Computed values

HSE06+D3(BJ) run on trigonal SbTe in P-3m1, No. 164, bismuth atom occupying an antimony lattice site (Bi_Sb) (site 1 of 3), substitution level 1/24 finished: calculated energy separation between the highest filled and lowest empty states = 0.035 eV
DFT-r2SCAN run on orthorhombic HfTe4Ti in Imma, No. 74, (110)-oriented surface, 8.3 Å thick layer finished: density of states N(E) averaged over approximately EF ± 0.2 eV = 0.111 states/eV per atom
DFT-r2SCAN run on tetragonal FeGa5Zr in P4/mmm, No. 123, neutral vacancy on the gallium sublattice (V_Ga) (12-fold site), supercell of 28 atoms finished: mean radial displacement of the defect's first coordination shell (positive outward) = -0.030 Å, largest displacement magnitude among host-lattice atoms = 0.081 Å
DFT-r2SCAN run on RuCo6 in R-3, (10-11) surface, 8.3 Å film finished: total magnetic moment per atom = 1.86 μB per atom
DFT-HSE06 run on orthorhombic Au3Y in Pmmn, No. 59, (001)-oriented surface, 15.3 Å thick layer finished: calculated E_gap = 0.00 eV
DFT-HSE06 run on LaZrNi2Ge2 in P-3m1 finished: density of states N(E) averaged over approximately EF ± 0.4 eV = 0.385 states/eV per atom
PET-OMat-S (machine-learned potential) run on Pb8S5SeTe2 in P2/m, neutral Pb vacancy (next to 3 S, 2 Se and 1 Te), 32-atom cell, from the pure elements finished: defect formation enthalpy ΔHf = 1.68 eV
DFT-PBEsol run on VPd3Cu2 in P4/mmm finished: atomic volume = 13.2 Å^3/atom
HISS run on rhombohedral SeZn in R3m, No. 160, (11-20)-oriented surface, 8.0 Å thick layer finished: CBM depth below vacuum = 3.32 eV; vs observed: SeZn (F-43m): electron affinity = 4.09 eV (300 K)
DFT-PBEsol run on rhombohedral In3Se in R-3m, No. 166 finished: atomic volume = 25.9 Å^3/atom
DFT-r2SCAN run on monoclinic AsGeW in C2/m, No. 12, neutral germanium interstitial (Ge_i), supercell of 36 atoms finished: calculated energy separation between the highest filled and lowest empty states = 0.000 eV
PBEsol+D3(BJ) run on Ga2SeS in Cm, sheet, 1 layer (remark: doubtful) finished: IP = 5.92 eV
SevenNet-0+D3(BJ) (machine-learned potential) run on Sr2HfPbO6 in P21/c (remark: without LO-TO splitting) finished: maximum zone-center phonon frequency (no LO-TO splitting) = 693 cm⁻¹
vdW-DF3-opt1 run on Sc2Cu2Sn in Cmmm, (110) surface, 15.8 Å film finished: WF = 3.54 eV
r2SCAN+SOC run on monoclinic Pt3Se8Sn in C2/m, No. 12, neutral interstitial fluorine atom (F_i), pure-element reservoirs, 24-atom supercell (remark: doubtful: it includes the strain energy of another functional's geometry) finished: defect formation enthalpy ΔHf = -1.06 eV
DFT-r2SCAN run on rhombohedral Mn3Ru3V2 in R3m, No. 160, neutral vacancy on the manganese sublattice (v_Mn) (next to 1 Mn, 7 Ru and 6 V), pure-element reservoirs, 32-atom supercell (remark: doubtful) finished: defect formation enthalpy ΔHf = 1.71 eV
DFT-PBEsol run on tetragonal BrCsO4 in I41/amd, No. 141 (remark: doubtful) finished: hole effective mass (harmonic mean over directions) = 4.227 m0
r2SCAN+SOC run on hexagonal GaMg in P-6m2, No. 187, (11-20)-oriented surface, 7.9 Å thick layer finished: WF = 3.12 eV
DFT-PBEsol run on orthorhombic Al4Cu2Ir in Cmmm, No. 65, neutral copper on the aluminum site (Cu_Al) (12-fold site), supercell of 28 atoms finished: density of states N(E) averaged over approximately EF ± 0.4 eV = 0.255 states/eV per atom
DFT-r2SCAN run on monoclinic CdS2SeZn2 in Cm, No. 8, neutral selenium interstitial (Se_i), supercell of 36 atoms finished: largest displacement magnitude among host-lattice atoms = 1.380 Å
DFT-PBEsol run on HfNbMnCo in F-43m finished: bulk elastic modulus = 200 GPa
DFT-PBEsol run on tetragonal SSe2Te2Zn5 in I-4m2, No. 119 finished: Debye characteristic temperature from elastic data = 260.0 K
HSEsol run on trigonal F6MgZn2 in P-31m, No. 162, (10-10)-oriented surface, 17.7 Å thick layer finished: CBM depth below vacuum = 2.70 eV
r2SCAN+SOC run on monoclinic CuGaMg4 in C2/c, No. 15, neutral copper on the gallium site (Cu_Ga), supercell of 24 atoms finished: density of states N(E) averaged over approximately EF ± 0.4 eV = 0.352 states/eV per atom